Task: estimate the DFT (r2SCAN) result for BaSrScNbO₆ in Cm, No. 8.
Answer: mean high-frequency relative permittivity 4.633 and directionally averaged long-wavelength refractive index 2.152

In experiments on CdS (hexagonal, 6mm, P63mc), the refractive index is 2.48 (at 630 nm, uniaxial). In experiments on CdS (wurtzite, P63mc), the electronic permittivity is 5.32 (298 K).
Task: estimate the DFT-PBEsol result for cadmium sulfide (CdS) in P4₂/mnm, No. 136 (remark: doubtful).
Answer: mean high-frequency relative permittivity 5.934 and directionally averaged long-wavelength refractive index 2.436

Task: estimate the r²SCAN+D3(BJ)-ATM result for Rb5AgSOTe in P4mm.
Answer: mean high-frequency relative permittivity 3.085 and directionally averaged long-wavelength refractive index 1.756

Task: estimate the DFT-PBEsol result for CsK3Au2Sb2 in Pm (remark: doubtful).
Answer: mean high-frequency relative permittivity 7.858 and directionally averaged long-wavelength refractive index 2.803